First-principles data

amorphous In-Ga oxide (In:Ga = 1:1), Ga atom (bonded to 5 O; 3.98 Å from the defect) at interstitial H (charge +1; as a hydroxyl; nearest metals Ga at 2.4 Å, In at 2.7 Å, Ga at 3.0 Å, Ga at 3.0 Å and In at 3.1 Å) by LAK on r²SCAN geometries (remark: such values missed their lab check; a learned potential made the glass) → quadrupole coupling C_Q of ⁷¹Ga 15.9 MHz
InGaZnO4 in a low-density amorphous state at 5.53 g/cm³, Ga atom (bonded to 5 O; 3.53 Å from the defect) at an O vacancy holding one H (charge +1; as H on metal; the missing O was bonded to 1 In and 2 Ga; nearest metals Ga at 1.7 Å, In at 2.2 Å, Ga at 2.5 Å, Zn at 3.0 Å and Ga at 3.5 Å) by r2SCAN (remark: such values missed their lab check; a learned potential made the glass) → quadrupole coupling C_Q of ⁷¹Ga -24.6 MHz, field-gradient asymmetry η 0.54
amorphous In-Ga oxide (In:Ga = 3:1), Ga atom (bonded to 5 O; 3.58 Å from the defect) at interstitial H (charge +1; as a hydroxyl; nearest metals In at 2.4 Å, Ga at 2.6 Å, In at 2.7 Å, In at 2.9 Å and Ga at 3.2 Å) by HSE06 on r²SCAN geometries (remark: such values missed their lab check; a learned potential made the glass) → quadrupole coupling C_Q of ⁷¹Ga 12.2 MHz
amorphous InGaZnO_x (In/Ga/Zn molar ratio 1/3/2), Ga atom (bonded to 4 O at 1.84 to 1.87 Å), defect-free, quenched sample 7 by LAK on r²SCAN geometries (remark: such values missed their lab check; a learned potential made the glass) → quadrupole coupling C_Q of ⁷¹Ga -7.9 MHz
amorphous InGaZnO_x (In/Ga/Zn molar ratio 2/2/1), Ga atom (with a share of the trapped electrons; neighbours O at 1.84, 1.92 and 2.02 Å; nearest metal In at 2.64 Å; 3.41 Å from the defect) at interstitial H (charge -1; as a hydroxyl; nearest metals Ga at 2.7 Å, In at 2.7 Å, In at 2.8 Å, In at 2.9 Å and In at 3.1 Å) by HSE06 on r²SCAN geometries (remark: such values missed their lab check; a learned potential made the glass; metals trap two of the electrons, and in HSE06 such forms are almost never as stable as charge +1; the sign means little, as η is near 1) → quadrupole coupling C_Q of ⁷¹Ga 27.1 MHz, field-gradient asymmetry η 0.88
amorphous InGaZnO_x (In/Ga/Zn molar ratio 3/1/2), Ga atom (bonded to 4 O; 3.16 Å from the defect) at interstitial H (charge +1; as a hydroxyl; nearest metals Zn at 2.4 Å, In at 2.5 Å, In at 2.7 Å, Ga at 3.0 Å and In at 3.0 Å) by HSE06 on r²SCAN geometries (remark: such values missed their lab check; a learned potential made the glass) → quadrupole coupling C_Q of ⁷¹Ga -16.8 MHz
amorphous InGaZnO_x (In/Ga/Zn molar ratio 2/1/2), Ga atom (bonded to 4 O; 3.73 Å from the defect) at interstitial H (charge -1; as a hydroxyl; nearest metals Ga at 2.5 Å, Ga at 2.6 Å, Zn at 2.7 Å, Zn at 2.7 Å and Zn at 3.0 Å) by HSE06 on r²SCAN geometries (remark: such values missed their lab check; a learned potential made the glass; it may ionize in a larger cell; metals trap two of the electrons, and in HSE06 such forms are almost never as stable as charge +1; includes a lasting rearrangement of the glass; the sign means little, as η is near 1) → quadrupole coupling C_Q of ⁷¹Ga 12.5 MHz
amorphous InGaZnO_x (In/Ga/Zn molar ratio 4/2/3), Ga atom (with a share of the trapped electrons; neighbours O at 1.88, 1.89 and 1.95 Å; nearest metal Ga at 2.77 Å; 1.53 Å from the defect) at an O vacancy (charge 0; the missing O was bonded to 2 In and 2 Ga; nearest metals Ga at 1.5 Å, Ga at 1.9 Å, In at 2.4 Å, In at 2.5 Å and Zn at 3.5 Å) by r2SCAN (remark: such values missed their lab check; a learned potential made the glass; it may ionize in a larger cell) → quadrupole coupling C_Q of ⁷¹Ga 16.1 MHz, field-gradient asymmetry η 0.67
amorphous Ga-Zn-O with Ga:Zn = 1:1, Ga atom (bonded to 4 O at 1.82 to 1.89 Å) (the 3rd highest in coupling of 3 such), defect-free, quenched sample 1 by HSE06 on r²SCAN geometries (remark: such values missed their lab check; a learned potential made the glass) → quadrupole coupling C_Q of ⁷¹Ga -17.9 MHz
amorphous In-Ga-O with In:Ga = 1:2, Ga atom (bonded to 4 O at 1.82 to 1.87 Å), defect-free, quenched sample 1 by LAK on r²SCAN geometries (remark: such values missed their lab check; a learned potential made the glass) → quadrupole coupling C_Q of ⁷¹Ga 17.5 MHz
amorphous InGaZnO_x (In/Ga/Zn molar ratio 1/2/1), Ga atom (bonded to 5 O; 2.45 Å from the defect) at interstitial H (charge -1; as a hydroxyl; nearest metals Zn at 2.3 Å, Ga at 2.4 Å, Zn at 2.9 Å, In at 2.9 Å and Ga at 3.0 Å) by LAK on r²SCAN geometries (remark: such values missed their lab check; a learned potential made the glass; metals trap two of the electrons, and in HSE06 such forms are almost never as stable as charge +1; includes a lasting rearrangement of the glass) → quadrupole coupling C_Q of ⁷¹Ga -13.3 MHz
amorphous InGaZnO_x (In/Ga/Zn molar ratio 3/2/1), Ga atom (bonded to 4 O at 1.79 to 1.94 Å), defect-free, quenched sample 2 by r2SCAN (remark: such values missed their lab check; a learned potential made the glass) → quadrupole coupling C_Q of ⁷¹Ga 23.5 MHz, field-gradient asymmetry η 0.32
amorphous InGaZnO_x (In/Ga/Zn molar ratio 1/4/1), Ga atom (bonded to 4 O; 3.83 Å from the defect) at interstitial H (charge +1; as a hydroxyl; nearest metals Ga at 2.5 Å, Ga at 2.5 Å, Ga at 2.7 Å, Ga at 2.7 Å and Ga at 2.8 Å) by HSE06 on r²SCAN geometries (remark: such values missed their lab check; a learned potential made the glass) → quadrupole coupling C_Q of ⁷¹Ga 8.8 MHz
amorphous InGaZnO_x (In/Ga/Zn molar ratio 1/1/4), Ga atom (bonded to 4 O at 1.79 to 1.89 Å), defect-free, quenched sample 3 by r2SCAN (remark: such values missed their lab check; a learned potential made the glass; the sign means little, as η is near 1) → quadrupole coupling C_Q of ⁷¹Ga 11.0 MHz, field-gradient asymmetry η 0.96
amorphous In-Ga oxide (In:Ga = 1:5), Ga atom (bonded to 4 O at 1.81 to 1.90 Å), defect-free, quenched sample 2 by HSE06 on r²SCAN geometries (remark: such values missed their lab check; a learned potential made the glass) → quadrupole coupling C_Q of ⁷¹Ga 11.1 MHz
amorphous In-Ga-Zn oxide (In:Ga:Zn = 1:3:6), Ga atom (bonded to 4 O; 2.83 Å from the defect) at an O vacancy holding one H (charge +1; as H on metal; the missing O was bonded to 1 Ga and 3 Zn; nearest metals Zn at 1.8 Å, Zn at 1.9 Å, Zn at 2.3 Å, Ga at 2.8 Å and Zn at 3.3 Å) by r2SCAN (remark: such values missed their lab check; a learned potential made the glass) → quadrupole coupling C_Q of ⁷¹Ga 25.3 MHz, field-gradient asymmetry η 0.89